Calculated properties

amorphous InGaZnO4 (cooled at 3 K/ps), Ga atom (bonded to 4 O; 3.49 Å from the defect) at an O vacancy holding two H (charge +2; as one H on metal and a hydroxyl; the missing O was bonded to 1 In, 1 Ga and 1 Zn; nearest metals In at 2.0 Å, Ga at 2.0 Å, Zn at 2.5 Å, Zn at 2.9 Å and Ga at 2.9 Å)
functional: HSE06 on r2SCAN geometries
remark: such values missed their lab check; a learned potential made the glass; the sign means little, as η is near 1
quadrupole coupling C_Q of ⁷¹Ga: -17.5 MHz

otherwise bare GaN(11-20), reaction H2(g) + Cl* → H* + HCl(g) (exchange with a surface group; the molecule's H atom bonds to the surface group's Cl atom, and the rest of the molecule stays on the surface) at a surface Ga atom, neighbouring N capped by H, 1.14 nm² simulation cell
functional: r2SCAN+rVV10
remark: the saddle covers only part of the step
zero-point correction to the activation barrier (from the adsorbed state): -0.06 eV
zero-point correction to the transition-state energy (relative to the separated reactants): 0.04 eV

the gas-phase dissociative electron attachment e⁻ + Mo(iPrCp)H2 → Mo(iPrCp)H + H⁻
functional: r2SCAN-D4//ωB97X-D3(BJ)
remark: not checked against measurements; a ground state's spin is unsure
thermochemical threshold energy at 0 K: 2.15 eV

Ta-doped 2H-MoSe2 (P63/mmc, 12.5% of Mo sites substituted, 2.0×10²¹ cm⁻³), bulk layered host at its undoped r2SCAN+rVV10 lattice constants, regularly spaced neutral dopants, without spin-orbit effects
functional: HSE06 on r2SCAN+rVV10 geometries
remark: this method missed its lab check
theoretical change in the band gap on doping (between the host-like band edges): -0.148 eV

gaseous MoO2HCl⁻, doublet, anion of: chlorohydridodioxomolybdenum
functional: ωB97X-D3(BJ)
zero-point energy: 0.374 eV
lowest harmonic wavenumber: 153 cm-1
highest harmonic wavenumber: 1875 cm-1

Si(100)-(2×1):F with one F per dimer atom, etch step F2(g) → F (on a further Si and a further Si) + F (on the site's neighbour Si), with the surface's Si-Si parted (the first reaction of F2 near the Si-Si dimer bond of (*O)2(*SiF)SiF; O inserted in two of its back bonds), simulation cell of 1.18 nm²
functional: r2SCAN+rVV10
remark: not checked against measurements
adsorption energy before reaction (negative if bound): -0.17 eV
reaction energy (from the separated reactants to the product): -6.67 eV

monoclinic HfO2 (P21/c), interstitial H next to interstitial H, charge +1, spin 1/2, about C1 symmetry, nucleus: Hf with 7 O at 2.05 to 2.26 Å, 5.64 Å from the atom with the most spin
functional: PBEsol on HSE06 geometries
remark: hardly checked against measurements for such a metal; this charge is never the stable one; the orbital term is left out, and may be large; the isotropic part lacks core polarization
isotropic ¹⁷⁷Hf hyperfine coupling a: 15.6 MHz
axial ¹⁷⁷Hf hyperfine coupling b (A∥ = a + 2b): -0.47 MHz

HfCp(NMe2)3 adsorbed on hydroxylated rutile SnO2(110), with 4.7 terminal OH and 4.7 bridging OH per nm², coverage 0.78 per nm², reacted: HfC11H24N3 (with H from the surface, on O)
functional: RPBE-D3//r2SCAN+rVV10
remark: not checked against measurements; depends on the slab's thickness; other products may be lower
reactive adsorption energy from the gas (negative if exothermic): -1.52 eV

Mg3La (Fm-3m, No. 225), after r2SCAN structural relaxation
functional: LAK + Boltzmann transport with a constant relaxation time
remark: the same calculation in r2SCAN missed its lab check on Hall coefficients for a constant mean free path
ordinary weak-field Hall coefficient at 295 K (negative if electron-like): -2.93 ×10⁻¹⁰ m³/C

fourth intermediate in the aqueous cleavage of the Si-O bond of Si(OSiH3)2F-OSiH3 (a cluster model of SiO2) by F⁻ with NH4⁺, 3 further explicit waters, etchant at 1 mol/L, its parts already together, associative path; at this point: adduct
functional: B3LYP-D4/C-PCM
Si-O distance (bond to the leaving group): 1.949 Å

organosilicate glass (SiCOH) with one methyl group to each Si (modelled as Si22C22O33H66), one H2 molecule, at one cell's bottleneck, centred 2.02 Å from the nearest atom of the undisturbed glass, closest contact H to H 2.34 Å
functional: r2SCAN on r2SCAN+rVV10 geometries
remark: not checked against measurements; the glass is a bond-switching model
barrier to permeation (highest point of the easiest path through the glass, relative to the free gas): 0.14 eV
barrier to diffusion (highest point of the easiest path through the glass, relative to the lowest site): 0.18 eV

Zn–Cs pair (neutral atoms, isolated), most stable electronic state found within the spin-unrestricted approach
functional: scalar-relativistic r2SCAN
expectation value of S² (2.2 Å apart): 0.76
expectation value of S² (2.4 Å apart): 0.76
expectation value of S² (2.6 Å apart): 0.76
expectation value of S² (2.8 Å apart): 0.76
expectation value of S² (3 Å apart): 0.75
expectation value of S² (3.25 Å apart): 0.75

180° ferroelectric domain wall lying in the (31-40) plane of wurtzite ZnSe, an IDB* broken by a kink at every 3.5 cells, which steps forward by shifting these kinks along
functional: r2SCAN+rVV10
remark: not checked against measurements
wall energy: 168.2 mJ/m²
barrier for the whole wall to move one step: 59.9 mJ/m²
change in polarization across the wall: 116.6 μC/cm²

germanium, F_i-V_Ge complex, at the measured lattice, charge -2, spin 1/2, about C1 symmetry, nucleus: Ge with 4 Ge at 2.46 to 2.52 Å, 2.52 Å from the atom with the most spin
functional: PBEsol on HSE06 geometries
remark: probably depends on the cell's size; sensitive to the k-mesh
net spin on the atom (in its Voronoi cell): 0.048 electrons

interstitial C solute at the asymmetric grain boundary in MnP-type NiSi with boundary planes (2 -3 5) and (-1 0 -1) and misorientation angle 104°, 147 sites prescreened with a machine-learned potential, this one at rank 3 from the most stable, 0.79 solute atoms per square nanometre
functional: RPBE
remark: not checked against measurements; may depend on the cell's size
segregation energy from its most stable site in bulk NiSi (negative if bound): -1.41 eV

clean C54-TiSi2(001), reaction [C4H7O]* + Ru(tmm)(CO)3 → [C4H7O]Ru(tmm)(CO)2* + CO (Ru(tmm)(CO)3 = tricarbonyl(trimethylenemethane)ruthenium) at a full inhibitor layer of butanal (bound by butanal → C4H7O* + H*; 3.8 per nm²), less one molecule per cell,, A = 1.57 nm² per cell
functional: r2SCAN+rVV10
remark: not checked against measurements; the slab has a lower form
reaction energy (from the separated reactants to the separated products): 1.30 eV

gas-phase dissociative ionization e⁻ + nBuSH → CH2CH2SH⁺ (rearranged) + C2H5 + 2 e⁻, parent molecule: 1-butanethiol
functional: CCSD(T)//ωB97X-D3(BJ)
remark: not checked against measurements
thermochemical threshold energy at 0 K: 10.42 eV

outward diffusion of F at the Al-terminated γ-TiAl(110) surface, indices of the four-atom cell, 1.5 F atoms/nm², from its most stable site up to 2.15 Å deep to that on the surface
functional: rev-vdW-DF2
remark: not checked against measurements
overall barrier (without zero-point energy): 0.47 eV
zero-point correction to the barrier: -0.02 eV
rate prefactor (300 °C): 7e+12 s⁻¹

amorphous InGaZnO_x (In/Ga/Zn molar ratio 2/3/1), Ga atom (neighbours O at 1.85, 1.88 and 1.91 Å; nearest metal Ga at 3.00 Å; 2.28 Å from the defect) with the most spin in its sphere at an O vacancy holding one H (charge 0; as H on metal; the missing O was bonded to 1 In, 1 Ga and 1 Zn; nearest metals In at 1.9 Å, Zn at 2.1 Å, Ga at 2.3 Å, In at 3.3 Å and In at 3.4 Å)
functional: r2SCAN
remark: not checked against measurements; a learned potential made the glass; it may ionize in a larger cell; this method's Ga and In couplings were 30 to 70% too small in two measured radicals; the isotropic part lacks core polarization; this form is never the stable one in HSE06
isotropic ⁶⁹Ga hyperfine coupling: 3378 MHz
principal ⁶⁹Ga hyperfine value (smallest in size): 3298 MHz
principal ⁶⁹Ga hyperfine value (middle in size): 3299 MHz
principal ⁶⁹Ga hyperfine value (largest in size): 3537 MHz

Ruddlesden-Popper Sr3Ti2O7 supercell (2 f.u.) containing 2 La and 2 Na on the Sr sublattice, lowest arrangement found, stress-free, space group Cc, the ideal Ruddlesden-Popper cell's axes a ≤ b
functional: r2SCAN+rVV10
remark: this method missed its lab check; the cell is polar, so this may be a frozen ferroelectric's response
soft-mode frequency along a: 118 cm-1
soft-mode frequency along b: 118 cm-1
soft-mode frequency along c: 182 cm-1
soft-mode share of the ionic permittivity along a: 0.14
soft-mode share of the ionic permittivity along b: 0.14
soft-mode share of the ionic permittivity along c: 0.14

Rh(CO)2* → Rh(CO)* + CO* on Al/Rh-terminated RhAl(110)
functional: r2SCAN+rVV10//rev-vdW-DF2
remark: the same calculation in rev-vdW-DF2 missed its lab check
activation barrier from the adsorbed reactant: 0.61 eV

pristine Ir(111), O atom (bonded to C, and to Ir of the surface) of intact adsorbed CF3COOH, 0.98 nm⁻² coverage
functional: RPBE ΔSCF on r2SCAN+rVV10 geometries
remark: its lab check passed, but had no case like this
core-level O 1s binding energy (from the Fermi level, calibrated to one measured line): 530.32 eV

amorphous HfO2 on amorphous InGa3Zn2O8, Ga atom (bonded to 3 O at 1.75 to 1.83 Å and 1 F at 1.92 Å; bonded to the added F; 1.1 Å into the amorphous InGa3Zn2O8 from the interface) at an O vacancy with added F (charge +1; 0.8 Å into the amorphous InGa3Zn2O8 from the interface) in a stack
functional: HSE06
remark: one small model of the interface; includes a wider rearrangement of the stack
intrinsic-atomic-orbital (IAO) charge of Ga (ground state): 1.10 e

substitution step from [B(OH)3] + C2H5NO2 to [B(C2H4NO2)(OH)2] + H2O in water, ligand, in any protonation state: glycinate
functional: ωB97M-V/SMD//B3LYP-D4 with 12 explicit outer waters plus a DLPNO-CCSD(T) correction found without them
remark: not checked against measurements, and ωB97M-V/SMD's mean absolute error on binding constants is 1.8 log units
log10 of the equilibrium constant at 25 °C: -2.4